the reaction NH3* → NH2* + H* on Ru(0001) precovered with 2.9 tmm per nm² (1.02 nm² cell, tmm: trimethylenemethane) was studied in harmonic transition-state theory on rev-vdW-DF2 (remark: this method missed its lab check on clean surfaces' barriers), where its log10 of the rate constant of the forward reaction in s⁻¹ at 200 °C equals 4.7, its log10 of the rate constant of the forward reaction in s⁻¹ at 300 °C equals 6.2, its log10 of the rate constant of the forward reaction in s⁻¹ at 400 °C equals 7.3, its log10 of the backward rate constant in site⁻¹ s⁻¹ at 300 °C and unit coverages equals 1.2 and its log10 of the reactive sticking coefficient at 300 °C, neglecting site blocking by the layer equals -8.7. the splitting of Ta(CH₂)(CH₃)* into Ta(CH₃)* and CH₂* on the Al₃Ta(110) surface with aluminum as the outermost layer was studied in harmonic transition-state theory on rev-vdW-DF2 (remark: this method missed its lab check on barriers; the saddle has no imaginary mode on a rigid slab), where its log10 of the rate constant of the forward reaction in s⁻¹ at 200 °C equals 1.4, its log10 of the rate constant of the forward reaction in s⁻¹ at 300 °C equals 3.5, its log10 of the rate constant of the forward reaction in s⁻¹ at 400 °C equals 4.9 and its log10 of the backward rate constant in site⁻¹ s⁻¹ at 300 °C and unit coverages equals 10.4. Within harmonic transition-state theory on rev-vdW-DF2, the reaction RhO(Cp)* → RhO* + (Cp)* on Rh(211) (remark: this method missed its lab check on barriers; a bond is so stretched that an adsorbate may be little more than its pieces; the saddle has no imaginary mode on a rigid slab) is found to have a log10 of the rate constant of the forward reaction in s⁻¹ at 200 °C of 10.0, a log10 of the rate constant of the forward reaction in s⁻¹ at 300 °C of 10.5 and a log10 of the rate constant of the forward reaction in s⁻¹ at 400 °C of 10.9. the dissociation step *Si₃H₈ → *SiH₃SiH₂ + *SiH₃ on the (111) facet of NiSi terminated by both Ni and Si was studied in harmonic transition-state theory on rev-vdW-DF2 (remark: this method missed its lab check on barriers), where its log10 of the rate constant of the forward reaction in s⁻¹ at 200 °C equals 6.1, its log10 of the rate constant of the forward reaction in s⁻¹ at 300 °C equals 6.9, its log10 of the rate constant of the forward reaction in s⁻¹ at 400 °C equals 7.5, its log10 of the backward rate constant in site⁻¹ s⁻¹ at 300 °C and unit coverages equals -5.4 and its reactive sticking coefficient at 300 °C (log10) equals -4.6.